crystal  space group  theory  remark  energy of mixing from Ca2PI and Ca2AsI in the R-3m structure [meV/atom]
monoclinic Ca6As2PI3  C2/m, monoclinic  DFT (LDA)  doubtful: it includes the strain energy of another functional's geometry  0.494